## RbRuCl6 (space group R-3m)
r2SCAN+SOC results
orbital moments (spins along a, Ru): 0.016 μB
orbital moments (spins along a, Cl): 0.006 μB

## CuCo<sub>2</sub>Sc<sub>5</sub> (space group I4/mcm)
r2SCAN+SOC results
orbital moments (spins along c, Co): 0.031 μB
orbital moments (spins along a, Co): 0.030 μB

## VTi<sub>2</sub> (space group P2<sub>1</sub>/m)
r2SCAN+SOC results
orbital moments (spins along [−0.28 0 1], V): -0.020 μB

## RhCo<sub>3</sub>Zr<sub>4</sub> (space group Pm)
r2SCAN+SOC results
orbital moments (spins along [−0.88 0 1], Rh): 0.005 μB
orbital moments (spins along [1 0 0.64], Rh): 0.003 μB

## AuMn<sub>2</sub>Ti<sub>3</sub> (space group P4/mmm)
r2SCAN+SOC results
orbital moments (spins along c, Mn): 0.009 μB
orbital moments (spins along a, Mn): 0.012 μB

## IrNi<sub>2</sub>Ge (space group P4/mmm)
r2SCAN+SOC results
orbital moments (spins along c, Ni): 0.026 μB
orbital moments (spins along [110], Ni): 0.009 μB
orbital moments (spins along [110], Ir): 0.027 μB

## RhCo<sub>2</sub>Nb (space group P4/mmm)
r2SCAN+SOC results
orbital moments (spins along c, Nb): -0.004 μB

## ZnFe<sub>5</sub>Sc<sub>2</sub>B<sub>2</sub> (space group P4/mbm)
r2SCAN+SOC results
orbital moments (spins along c, Sc): -0.009 μB
orbital moments (spins along c, B): -0.001 μB
orbital moments (spins along a, Sc): -0.012 μB
orbital moments (spins along a, B): -0.003 μB

## NiCu<sub>4</sub>Se<sub>4</sub> (space group I-42m)
r2SCAN+SOC results
orbital moments (spins along [0 −0.10 1], Ni): 0.103 μB

## FeMn<sub>2</sub>TaC (space group P4/mmm)
r2SCAN+SOC results
orbital moments (spins along c, Mn): 0.020 μB
orbital moments (spins along a, Fe): 0.036 μB

## PtNiFe<sub>4</sub> (space group Pmmm)
r2SCAN+SOC results
orbital moments (spins along c, Pt): 0.086 μB

## Al<sub>2</sub>Au<sub>4</sub>AgMn (space group R-3m)
r2SCAN+SOC results
orbital moments (spins along c, Mn): -0.013 μB
orbital moments (spins along c, Al): 0.000 μB
orbital moments (spins along a, Mn): -0.011 μB
orbital moments (spins along a, Al): -0.004 μB